compound  system  theory  remark  binding energy of the Ir 4f7/2 photoemission line (zero at the Fermi level, calibrated using one measured line) [eV]  Ir 4f7/2 BE shift from the substrate signal [eV]
adsorbate-free Ir(111)  surface Ir atom (bonded to 9 Ir, and to C of the adsorbate; 0.1 Å above the adsorbate-free surface's top heavy atom; one of 2 alike) beside reacted RuCp2 (split into C10H8Ru (on Ir) and 2 × H (on Ir)), at a coverage of 0.98/nm²  PBEsol ΔSCF on r2SCAN+rVV10 geometries  its lab check passed, but had no case like this; other products may be lower  60.71  -0.10